GFN1-xTB (tight binding) gives HfSi$_4$C$_5$ [No. 119] (remark: doubtful: the cell is unstable against strain in DFT) an elastic modulus C$_{44}$ of 29.17 GPa, a Poisson's ratio ν$_H$ in the Hill approximation of 0.350, a longitudinal sound velocity v$_l$ (polycrystalline) of 7.266 km/s, a v$_t$ (polycrystal) of 3.494 km/s and a Debye temperature Θ$_D$ from the average sound velocity of 507.4 K.